First-principles data

Calculations on FrCs4HBr4 [I4/m] (uniaxial strain ε = +3% along [100]) with GGA-PBEsol (remark: without LO-TO splitting) yield an ω_max(Γ) of 394 cm^-1.